r²SCAN run on amorphous Ga2O3, Ga atom (bonded to 4 O; 3.48 Å from the defect) at interstitial H (charge -1; as a hydroxyl; nearest metals Ga at 2.5 Å, Ga at 2.5 Å, Ga at 2.6 Å, Ga at 2.7 Å and Ga at 2.7 Å) (remark: such values missed their lab check; a learned potential made the glass; metals trap two of the electrons, and in HSE06 such forms are almost never as stable as charge +1; includes a lasting rearrangement of the glass) finished: quadrupole coupling C_Q of ⁷¹Ga = -23.1 MHz, field-gradient asymmetry η = 0.29
r²SCAN+rVV10 run on tetragonal (P42/nmc) HfO2 with Gd on 6.25% of the cation sites and compensating vacancies on 1.56% of the O sites, clamped to the polar phase's (001) plane at +3% biaxial strain, in its own lowest orientation, one quasi-random Hf30Gd2O63 cell (remark: the tetragonal cell is distorted, and is tetragonal only on average) finished: mean Born effective charge of Gd = 3.98 e, mean Born effective charge of Hf = 5.12 e, mean Born effective charge of O = -2.56 e
PBE0-D3(BJ)//ωB97X-D3(BJ) run on the gas-phase dissociative electron attachment e⁻ + AlH2Me → AlHMe + H⁻ (remark: not checked against measurements) finished: thermochemical threshold energy at 0 K = 2.81 eV
r²SCAN+rVV10 run on a free-standing (10-10) film of 6 cation layers cut from wurtzite (P63mc) AlN, 2×1 cell, with 3 H2O taken up on each face per 31 Å² cell (remark: the same calculation in HSE06 missed its lab check; some molecules are loosely bound and turn easily; sensitive to the arrangement of H; the k-mesh can miss a band edge) finished: ionisation energy (from the bulk band edge, mean of both faces) = 6.46 eV
LDA run on wurtzite Al0.75Sc0.25N with substitutional Mg on 12.5% of cations, charge-compensated by N vacancies on 4.17% of the N sublattice, 0 GPa, Al30Sc12Mg6N46 quasirandom supercell, single configuration (remark: not checked against measurements) finished: lattice constant a = 3.255 Å, lattice constant c = 4.928 Å
transition-state theory on rev-vdW-DF2//r²SCAN+rVV10 run on amorphous Al2O3 film surface with an areal OH density of 7.2/nm², reaction O-H* + AlMe2(OiPr) → O-AlMe2* + iPrOH (AlMe2(OiPr) = isopropoxodimethylaluminium) at a full inhibitor layer of acetic acid (bound by AcOH + OH* → C2H3O2* + H2O; 5.4 per nm²), lateral cell area 1.11 nm², under 10 Pa of gas (remark: not checked against measurements; one patch of a glass that a learned potential made; the reference layer relaxed to a lower form; the slab has a lower form; with estimated vibrations) finished: log10 of the net rate per site in s⁻¹, ignoring competing reactions (150 °C) = -22.4, log10 of the net rate per site in s⁻¹, ignoring competing reactions (250 °C) = -19.2, log10 of the net rate per site in s⁻¹, ignoring competing reactions (350 °C) = -17.0
optB88-vdW//r²SCAN+rVV10 run on Mo(110) (clean surface), reaction Mo(CO)6 → Mo(CO)5* + CO* at a full inhibitor layer of butanethiol (bound by BuSH → C4H9S* + ½ H2; 5.9 per nm²), lateral cell area: 1.54 nm² (remark: not checked against measurements; other bonds change too; the inhibitors move aside, over an unknown barrier) finished: reaction energy (from the separated reactants to the adsorbed products) = -0.23 eV
PBEsol on r²SCAN geometries run on ZrN [Fm-3m], Sn migration by the vacancy mechanism, on N's site, paired with a vacancy of N (remark: not checked against measurements; activation energies built on it missed their lab check) finished: migration barrier (in all three dimensions) = 3.20 eV, top of the highest hop in which the guest moves (above the lowest guest-vacancy pair) = 2.42 eV
r²SCAN with HSE06 band edges run on cubic cadmium sulphide [F-43m], silicon interstitial defect (remark: a lower state may be missing; the guest may have taken a host atom's site; an unsure finite-size correction; such peaks were too low in GaN) finished: emission peak if radiative (hole capture at charge +3) = 0.68 eV
a mean-field microkinetic model on rev-vdW-DF2 (worse than guessing on published processes) run on thermal (plasma-free) ALD of Ru on Ru(0001), RuCl4 + Zn(C2H5)2 chemistry, doses: 10 Pa for 2 s then 100 Pa for 10 s, with 5 s purges (remark: this model missed its lab check; by-products leave only because the model's crowding weakens their binding; the cycles deposit an excess of the co-reactant's metal, with solid C favoured; may be a numerical spike; the outcome rests on a by-product's vapour pressure, which is very unsure) finished: net Ru growth per cycle (100 °C) = 0.046 atoms/nm²
rev-vdW-DF2//r²SCAN+rVV10 run on W(110) (clean surface), tetrakis(ethylmethylamido)hafnium adsorbed on a full inhibitor layer of bis(dimethylamino)dimethylsilane (bound by SiMe2(NMe2)2 → SiC4H12N* + C2H6N*; 1.3 per nm²), lateral cell area: 1.48 nm² (remark: not checked against measurements) finished: molecular adsorption energy (negative if bound) = -0.73 eV
HSE06 run on monoclinic hafnia, complex of a vacancy on the oxygen sublattice and an aluminum dopant on a hafnium site, charge +2, spin 1/2, on the O site with 3 Hf at a mean 2.08 Å, about C1 symmetry, nucleus: O with 3 Hf at 2.02 to 2.21 Å, 2.56 Å from the atom with the most spin finished: isotropic ¹⁷O hyperfine coupling a = -15.3 MHz, axial ¹⁷O hyperfine coupling b (A∥ = a + 2b) = -9.41 MHz, quadrupole coupling eQVzz/h of ¹⁷O = -1.21 MHz, field-gradient asymmetry η = 0.89, net spin on the atom (in its Voronoi cell) = 0.052 electrons, net s spin on the atom (in its PAW sphere) = 0.002 electrons
TASK on r²SCAN geometries run on 4H-SiC (P63mc) doped with tin to 3.0×10²¹ cm⁻³ (6.25% of the silicon sites), charge-neutral periodic doping, hexagonal site bonded to 4 carbon atoms, cell fixed to the undoped r2SCAN lattice, dopant site symmetry 3m, no spin-orbit interaction (remark: not checked against measurements; another form is close in energy, and other methods may prefer it) finished: number of free carriers per dopant in the host's bands = 0.00
PBEsol with a finer k-mesh on r²SCAN+rVV10 geometries run on polar o-phase (Pca21) Hf0.5Zr0.5O2(001) capacitor with LaO-terminated LaNiO3(001) top and bottom electrodes shorted together, 8 cation planes thick, ordered alloy, cubic perovskite LaNiO3 strained to fit the film, abrupt single-domain model, polarization counted from cubic fluorite (remark: the same calculation in r2SCAN+rVV10 missed its lab check; the electrode is strained by up to 6.2%; an electrode reconstructed; includes any change in the interface's bonding) finished: change in the electron barrier on polarization switching (pointing away from the electrode minus toward it) = 0.30 eV
r²SCAN on HSE06 geometries run on 4H-silicon carbide, complex of a vacancy on the carbon sublattice and a titanium dopant on a silicon site, 4H polytype, charge -1, spin 1/2, on the hexagonal site of C and the quasi-cubic site of Si, about Cs symmetry, nucleus: Si with 4 C at 1.88 to 1.89 Å, 5.18 Å from the atom with the most spin, mean of 2 alike finished: net spin on the atom (in its Voronoi cell) = 0.020 electrons
r²SCAN+rVV10 run on OH-terminated a-SiO2, 4.1 OH/nm², etch step (*O)SiF3 + HCl(g) → *OH + SiClF3(g) (HCl breaking the last Si-O back bond; once the site has reacted with 2 HF), reactant-state bonds at one Si centre: r(Si–F) = 1.57/1.57/1.57 Å, r(Si–O) = 1.59 Å, cell area = 1.45 nm² (remark: not checked against measurements; a better way to the gas may need less; one patch of a glass that a learned potential made; one site of one small amorphous model; the surface is metastable, as it has a lower form) finished: desorption energy of the gaseous product = 0.38 eV